Calculated properties

With DFT-r2SCAN, we obtain for Sc8Sb4Te3 [C2/m] a density of 5.15 g/cc, an energy relative to the most stable decomposition products of 142 meV per atom, a crystal binding energy relative to isolated atoms of 4.32 eV atom⁻¹ and a DOS at EF of 0.57 per eV per atom.

With DFT-r2SCAN, we obtain for rutile RuO2 a density of 7.03 g/cc, an energy relative to the most stable decomposition products of -208 meV per atom, a crystal binding energy relative to isolated atoms of 5.19 eV atom⁻¹ and a DOS at EF of 0.38 per eV per atom. As measured, it has a density of 6.97 g/cm³ (tetragonal, relative density) and a cohesive energy of 5.02 eV per atom (heats of formation).

With r²SCAN+rVV10, we obtain for intermetallic HgTl2 [I4/mmm] a density of 12.23 g/cc, an energy relative to the most stable decomposition products of 14 meV per atom, a crystal binding energy relative to isolated atoms of 1.82 eV atom⁻¹ and a DOS at EF of 0.51 per eV per atom.

With DFT-r2SCAN, we obtain for intermetallic U2ScNi9 [R3m] (spin polarization neglected) a density of 10.96 g/cc, a crystal binding energy relative to isolated atoms of 4.97 eV atom⁻¹ and a DOS at EF of 1.022 per eV per atom.

With DFT-r2SCAN, we obtain for the calcium tantalum oxide Ca4Ta6O19 [I23] a density of 6.49 g/cc, an energy relative to the most stable decomposition products of 117 meV per atom and a crystal binding energy relative to isolated atoms of 6.98 eV atom⁻¹.

Calculations on Rb2Pt(IO3)6 [R-3] with DFT-r2SCAN yield a density of 5.42 g/cc, an energy relative to the most stable decomposition products of -37 meV per atom and a crystal binding energy relative to isolated atoms of 3.03 eV atom⁻¹.

Calculations on the erbium platinum silicide ErPtSi [Pnma] with DFT-r2SCAN yield a density of 11.92 g/cc, an energy relative to the most stable decomposition products of 8 meV per atom and a DOS at EF of 0.39 per eV per atom.

With revTPSS, we obtain for MgPt3 [Pm-3m] a density of 16.92 g/cc and a DOS at EF of 0.91 per eV per atom.

With DFT-r2SCAN, we obtain for Ba2GeAs2 [P21/c] a density of 4.95 g/cc, an energy relative to the most stable decomposition products of 145 meV per atom and a crystal binding energy relative to isolated atoms of 3.68 eV atom⁻¹.

With r²SCAN+rVV10, we obtain for InSb3Se6 [P21/m] a density of 5.75 g/cc, an energy relative to the most stable decomposition products of 12 meV per atom and a crystal binding energy relative to isolated atoms of 3.10 eV atom⁻¹.

Calculations on intermetallic LaMnAl11 [C2/m] with DFT-r2SCAN yield a density of 3.64 g/cc, an energy relative to the most stable decomposition products of 16 meV per atom, a crystal binding energy relative to isolated atoms of 3.80 eV atom⁻¹ and a DOS at EF of 0.41 per eV per atom.

Calculations on the platinum copper arsenide Pt3CuAs8 [R-3] with r²SCAN+rVV10 yield a density of 9.68 g/cc, an energy relative to the most stable decomposition products of 48 meV per atom, a crystal binding energy relative to isolated atoms of 4.32 eV atom⁻¹ and a DOS at EF of 0.31 per eV per atom.

Calculations on intermetallic Pd2Au3 [Cmcm] with DFT-r2SCAN yield a density of 16.19 g/cc, an energy relative to the most stable decomposition products of 12 meV per atom, a crystal binding energy relative to isolated atoms of 3.79 eV atom⁻¹ and a DOS at EF of 0.28 per eV per atom.

With DFT-r2SCAN, we obtain for the lithium osmium oxide LiOs2O6 [P321] a density of 9.05 g/cc, an energy relative to the most stable decomposition products of -33 meV per atom, a crystal binding energy relative to isolated atoms of 5.22 eV atom⁻¹ and a DOS at EF of 0.37 per eV per atom.

Calculations on intermetallic Y3Ni2GaAl8 [Immm] (spin polarization neglected) with DFT-r2SCAN yield a density of 4.41 g/cc, a crystal binding energy relative to isolated atoms of 4.36 eV atom⁻¹ and a DOS at EF of 0.343 per eV per atom.

With r²SCAN+rVV10, we obtain for wurtz-kesterite Li2ZnSnS4 a density of 3.21 g/cc, an energy relative to the most stable decomposition products of -4 meV per atom and a crystal binding energy relative to isolated atoms of 3.62 eV atom⁻¹. In the lab, Li2ZnSnS4 (phase not stated) shows a density of 3.173 g/cm³ (calculated from X-ray cell).